Computed values

optPBE-vdW gives the Ni-Au-Cu-Bi compound Ni3AuCu2Bi2 (Amm2, #38) (remark: doubtful: it includes the strain energy of another functional's geometry) a formation energy of 0.18 eV per atom.
TM predicts that C52H46Se4 (P-1, #2) (remark: doubtful: it includes the strain energy of another functional's geometry) has a formation energy of 0.01 eV per atom.
PET-OMat-S (machine-learned potential) gives the V-W compound VW2 (P2_1/m, #11) a formation energy of -0.06 eV per atom.
LDA predicts that NbTi2Si3C6 (P3m1, #156) has a formation energy of 0.01 eV per atom.
LDA gives MnV2B4 (Immm) a formation energy of -0.65 eV per atom.
PBEsol gives Na2TeF6 (P-31c, #163) a formation energy of -2.42 eV per atom.
PET-OMat-S (machine-learned potential) gives the Zr-Ti-V-Ni compound Zr3Ti2VNi2 (C2, #5) a formation energy of -0.07 eV per atom.
r²SCAN+rVV10 gives A15 Mo3Pt (Pm-3n, #223) a formation energy of -0.11 eV per atom.